{"compound": "WNb₃C₃", "space_group": "R3m, No. 160", "method": "MS0", "formation enthalpy [eV per atom]": -0.33}
{"compound": "MgCdZn₂Se₂S₂", "space_group": "C2, No. 5", "system": "-2.25% isotropic strain within the (001) plane", "method": "HSE06", "remark": "without LO-TO splitting", "top zone-centre optical mode [cm^-1]": 367}
{"compound": "HgP₂", "space_group": "P6₃/mmc, No. 194", "method": "r2SCAN", "remark": "doubtful: it relaxed to a cell whose proportions differ from the given one's by over 8%", "atomic volume [A^3/atom]": 23.6}
{"compound": "AlTiPt₆", "space_group": "P4/mmm, No. 123", "method": "SevenNet-0 (machine-learned potential)", "Hill shear modulus [GPa]": 50.83, "VRH Young's modulus [GPa]": 141.4, "elastic stiffness coefficient c11 [GPa]": 275.6, "elastic stiffness coefficient c12 [GPa]": 186.0, "elastic stiffness coefficient c13 [GPa]": 183.4, "elastic stiffness coefficient c33 [GPa]": 281.7}
{"compound": "In₂P₂S₂TeSe₅", "space_group": "P1, No. 1", "method": "HSE06", "remark": "doubtful: it includes the strain energy of another functional's geometry", "enthalpy of mixing ΔH_mix from the P1 end members InPSSe₃ and InPSTe₃ [meV per atom]": 4.683}
{"compound": "KLi₂AsS₄", "space_group": "I4̄2m, No. 121", "method": "HSE06", "atomic volume [A^3/atom]": 22.6}
{"compound": "SrScCuTe₃", "space_group": "P2₁/m, No. 11", "method": "TM", "remark": "doubtful: it includes the strain energy of another functional's geometry", "formation enthalpy [eV per atom]": -1.15}
{"compound": "Ag₂In", "space_group": "R3m, No. 160", "method": "PBEsol", "remark": "doubtful", "average band velocity magnitude at E_F [10⁵ m/s]": 9.908}